Calculated properties

monoclinic Ti2PdNiSi4 (Pm, No. 6) by DFT (PBEsol) -> length of lattice vector a 4.727 Å, b 3.713 Å, lattice parameter c 6.309 Å, D_calc 5.601 g/cm3, average nearest-neighbor distance ⟨d_NN⟩ 2.405 Å, β (conventional cell) 92.32 degrees
monoclinic Ta2VMoP4 (Pm, No. 6), -1% [010] uniaxial strain by DFT (PBE) -> length of lattice vector a 5.805 Å, b 3.279 Å, lattice parameter c 6.362 Å, D_calc 8.674 g/cm3, average nearest-neighbor distance ⟨d_NN⟩ 2.450 Å, minimum distance from P to its nearest neighbors 2.415 Å
orthorhombic SnGe2SeTe2 (Imm2, No. 44), +1.2% (001) biaxial strain by DFT (PBE) -> length of lattice vector a 4.266 Å, b 6.156 Å, lattice parameter c 13.16 Å, D_calc 5.747 g/cm3, average nearest-neighbor distance ⟨d_NN⟩ 2.839 Å, minimum distance from Ge to its nearest neighbors 2.830 Å
orthorhombic HfWO5 (Pmma, No. 51) by DFT (PBEsol) -> length of lattice vector a 7.365 Å, b 3.822 Å, lattice parameter c 6.212 Å, D_calc 8.402 g/cm3, average nearest-neighbor distance ⟨d_NN⟩ 1.915 Å, minimum distance from Hf to its nearest neighbors 1.950 Å
orthorhombic Ni2AuSn (Cmcm, No. 63), -2.4% (001) biaxial strain by DFT (PBEsol) -> length of lattice vector a 5.920 Å, b 8.570 Å, lattice parameter c 4.389 Å, D_calc 12.92 g/cm3, average nearest-neighbor distance ⟨d_NN⟩ 2.573 Å, minimum distance from Ni to its nearest neighbors 2.564 Å
rhombohedral Li2GeMoO6 (R-3, No. 148), under 6 GPa by DFT (r2SCAN) -> length of lattice vector a 4.950 Å, lattice parameter c 12.96 Å, D_calc 5.044 g/cm3, average nearest-neighbor distance ⟨d_NN⟩ 1.884 Å, minimum distance from Mo to its nearest neighbors 1.901 Å, longest Mo bond length in the first coordination shell 1.901 Å
Mn2IrCo (C2/m), at 7.5 GPa by DFT (PBEsol) (remark: not the ground state) -> length of lattice vector a 8.239 Å, b 2.543 Å, lattice parameter c 4.274 Å, D_calc 13.62 g/cm3, average nearest-neighbor distance ⟨d_NN⟩ 2.406 Å
orthorhombic Cu12Sn3Sb (Pmm2, No. 25), +1.5% (001) biaxial strain by DFT (r2SCAN) -> length of lattice vector a 5.535 Å, b 8.647 Å, lattice parameter c 4.758 Å, D_calc 9.045 g/cm3, average nearest-neighbor distance ⟨d_NN⟩ 2.620 Å, minimum distance from Cu to its nearest neighbors 2.588 Å
tetragonal Ag3CrO3 (P4_2/mnm, No. 136) by PBE+U -> length of lattice vector a 9.599 Å, lattice parameter c 4.365 Å
LiGaTi2O6 (P4/mmm) by DFT (PBE) -> length of lattice vector a 3.862 Å, lattice parameter c 7.628 Å, D_calc 3.917 g/cm3, average nearest-neighbor distance ⟨d_NN⟩ 2.069 Å
monoclinic PtNi3Si4 (Pm, No. 6), -1% (100) biaxial strain by DFT (PBE) -> length of lattice vector a 5.324 Å, b 3.398 Å, lattice parameter c 5.696 Å, D_calc 7.791 g/cm3, average nearest-neighbor distance ⟨d_NN⟩ 2.315 Å, minimum distance from Ni to its nearest neighbors 2.258 Å
tetragonal CsYV2O6 (P4/mmm, No. 123) by DFT (PBE) -> length of lattice vector a 3.960 Å, lattice parameter c 7.622 Å, D_calc 5.832 g/cm3, average nearest-neighbor distance ⟨d_NN⟩ 2.088 Å
monoclinic InGa5P6 (Cm, No. 8) by DFT (PBEsol) -> length of lattice vector a 6.748 Å, b 11.69 Å, lattice parameter c 6.748 Å, D_calc 4.295 g/cm3, average nearest-neighbor distance ⟨d_NN⟩ 2.365 Å, β (conventional cell) 109.5 degrees
HfZrCl8 (P2) by PBE+D3(BJ) -> length of lattice vector a 6.191 Å, b 7.372 Å, lattice parameter c 6.306 Å, D_calc 3.370 g/cm3, average nearest-neighbor distance ⟨d_NN⟩ 2.388 Å, β (conventional cell) 108.7 degrees
Pb2Hg3S5 (I-4m2), -3% biaxial strain in the (001) plane by DFT (PBEsol) -> length of lattice vector a 4.145 Å, lattice parameter c 32.83 Å, D_calc 6.928 g/cm3, average nearest-neighbor distance ⟨d_NN⟩ 2.622 Å, minimum distance from Hg to its nearest neighbors 2.546 Å, longest Hg bond length in the first coordination shell 2.548 Å
rhombohedral Al3GaO6 (R3, No. 146) by DFT (PBEsol) -> length of lattice vector a 4.832 Å, lattice parameter c 13.12 Å, D_calc 4.631 g/cm3, average nearest-neighbor distance ⟨d_NN⟩ 1.873 Å
monoclinic PtPdNi2Si4 (Pm, No. 6), -1.6% (001) biaxial strain by DFT (PBEsol) -> length of lattice vector a 5.271 Å, b 3.381 Å, lattice parameter c 5.897 Å, D_calc 8.393 g/cm3, average nearest-neighbor distance ⟨d_NN⟩ 2.332 Å, minimum distance from Ni to its nearest neighbors 2.332 Å
orthorhombic Ti4CN3 (Cmmm, No. 65), -0.8% (010) biaxial strain by DFT (PBEsol) -> length of lattice vector a 5.936 Å, b 8.485 Å, lattice parameter c 2.963 Å, D_calc 5.464 g/cm3, average nearest-neighbor distance ⟨d_NN⟩ 2.096 Å, minimum distance from C to its nearest neighbors 2.093 Å
monoclinic In3Al3PAs5 (Cm, No. 8), -1.5% [001] uniaxial strain by DFT (PBEsol) -> length of lattice vector a 18.11 Å, b 4.140 Å, lattice parameter c 8.135 Å, D_calc 4.643 g/cm3, average nearest-neighbor distance ⟨d_NN⟩ 2.482 Å, minimum distance from In to its nearest neighbors 2.563 Å
tetragonal Mg3ZnO4 (P4/mmm, No. 123) by DFT (PBEsol) -> length of lattice vector a 2.991 Å, lattice parameter c 8.447 Å, D_calc 4.445 g/cm3, average nearest-neighbor distance ⟨d_NN⟩ 2.102 Å, minimum distance from O to its nearest neighbors 2.091 Å, longest O bond length in the first coordination shell 2.132 Å
RuNbO4 (Cmmm), +1.2% uniaxial strain along [010] by DFT (PBEsol) -> length of lattice vector a 6.506 Å, b 6.675 Å, lattice parameter c 3.076 Å, D_calc 6.413 g/cm3, average nearest-neighbor distance ⟨d_NN⟩ 1.999 Å, minimum distance from Ru to its nearest neighbors 1.987 Å
monoclinic TiNbGe2Si2 (C2, No. 5) by DFT (PBE) -> length of lattice vector a 4.934 Å, b 8.522 Å, lattice parameter c 5.024 Å, D_calc 6.165 g/cm3, average nearest-neighbor distance ⟨d_NN⟩ 2.600 Å, β (conventional cell) 119.2 degrees
rhombohedral PbFe2TiO6 (R3, No. 146), +0.5% (0001) biaxial strain by DFT (PBEsol) -> length of lattice vector a 5.295 Å, lattice parameter c 13.98 Å, D_calc 6.792 g/cm3, average nearest-neighbor distance ⟨d_NN⟩ 1.992 Å, minimum distance from Fe to its nearest neighbors 1.926 Å, longest Fe bond length in the first coordination shell 2.137 Å
GaAlO3 (R32), R32 order with 75% unlike pairs by DFT (PBEsol) -> length of lattice vector a 4.894 Å, lattice parameter c 13.23 Å, D_calc 5.254 g/cm3, average nearest-neighbor distance ⟨d_NN⟩ 1.897 Å
hexagonal TiMoN2 (P6_3/mmc, No. 194), under 4 GPa by DFT (PBEsol) -> length of lattice vector a 2.820 Å, lattice parameter c 11.05 Å, D_calc 7.504 g/cm3, average nearest-neighbor distance ⟨d_NN⟩ 2.125 Å, minimum distance from Mo to its nearest neighbors 2.155 Å, longest Mo bond length in the first coordination shell 2.155 Å
MnPdP2O7 (C2/c) by PBE+U -> length of lattice vector a 13.41 Å, b 5.309 Å, lattice parameter c 8.986 Å, β (conventional cell) 102.1 degrees
cubic BaSnN3 (Pm-3m, No. 221) by DFT (PBE) -> length of lattice vector a 4.295 Å, D_calc 6.248 g/cm3, average nearest-neighbor distance ⟨d_NN⟩ 2.325 Å, minimum distance from N to its nearest neighbors 2.147 Å, longest N bond length in the first coordination shell 2.147 Å
ferroelectric LiNbO3 (R3c) by DFT (PBE) -> length of lattice vector a 5.190 Å, lattice parameter c 14.02 Å, D_calc 4.506 g/cm3, average nearest-neighbor distance ⟨d_NN⟩ 1.924 Å, minimum distance from Nb to its nearest neighbors 1.884 Å, longest Nb bond length in the first coordination shell 1.884 Å [experimental value: a = 5.147, c = 13.856 Å (298 K, stoichiometric composition, X-ray diffraction), density = 4.63 g/cm³ (single crystal)]
trigonal Cu2SSe (P3m1, No. 156), -0.75% [0001] uniaxial strain by DFT (PBE) -> length of lattice vector a 3.893 Å, lattice parameter c 17.00 Å, D_calc 5.317 g/cm3, average nearest-neighbor distance ⟨d_NN⟩ 2.307 Å, minimum distance from S to its nearest neighbors 2.253 Å, longest S bond length in the first coordination shell 2.371 Å
orthorhombic Pb3ZrTi2O9 (Cmmm, No. 65) by DFT (r2SCAN) -> length of lattice vector a 5.680 Å, b 17.02 Å, lattice parameter c 4.037 Å, D_calc 8.106 g/cm3, average nearest-neighbor distance ⟨d_NN⟩ 2.095 Å
Ga4Al4NP7 (Cm) by DFT (PBE) -> length of lattice vector a 24.95 Å, b 3.823 Å, lattice parameter c 6.583 Å, D_calc 3.279 g/cm3, average nearest-neighbor distance ⟨d_NN⟩ 2.271 Å, β (conventional cell) 94.91 degrees
hexagonal MgCo6Ge3Si3 (P-6m2, No. 187), under 3 GPa by DFT (PBE) -> length of lattice vector a 4.970 Å, lattice parameter c 7.518 Å, D_calc 7.023 g/cm3, average nearest-neighbor distance ⟨d_NN⟩ 2.373 Å, minimum distance from Mg to its nearest neighbors 2.538 Å, longest Mg bond length in the first coordination shell 2.538 Å